Computed values

alpha-NaOH (Cmcm) / G0W0@r2SCAN / calculated excess of the least direct gap over the band gap by G0W0, before the exciton 0.00 eV
Li2ThN2 (P-3m1) / G0W0@r2SCAN / calculated excess of the least direct gap over the band gap by G0W0, before the exciton 0.26 eV
Cs$_2$WO$_4$ (Pnma) / G0W0@r2SCAN / calculated excess of the least direct gap over the band gap by G0W0, before the exciton 0.00 eV
Ca$_4$F$_7$ (Immm) / G0W0@r2SCAN / calculated excess of the least direct gap over the band gap by G0W0, before the exciton 0.00 eV
Li2B5N5(BH4)2 (P1) / G0W0@r2SCAN / calculated excess of the least direct gap over the band gap by G0W0, before the exciton 0.00 eV
Sr$_4$Al$_6$O$_{11}$Te (Cm) / G0W0@r2SCAN / calculated excess of the least direct gap over the band gap by G0W0, before the exciton 0.41 eV
CsAuS (Cmcm) / G0W0@r2SCAN / calculated excess of the least direct gap over the band gap by G0W0, before the exciton 0.25 eV
NaGaOSe (P6$_3$/m) / G0W0@r2SCAN / calculated excess of the least direct gap over the band gap by G0W0, before the exciton 0.00 eV
TiWO$_2$(PO$_4$)$_2$ (P4/n) / G0W0@r2SCAN / calculated excess of the least direct gap over the band gap by G0W0, before the exciton 0.18 eV
KGeBrCl$_2$ (Pnma) / G0W0@r2SCAN / calculated excess of the least direct gap over the band gap by G0W0, before the exciton 0.07 eV
CsHg$_5$Cl$_{11}$ (C2/m) / G0W0@r2SCAN / calculated excess of the least direct gap over the band gap by G0W0, before the exciton 0.26 eV
YGaS$_2$ (R3m) / G0W0@r2SCAN / calculated excess of the least direct gap over the band gap by G0W0, before the exciton 1.01 eV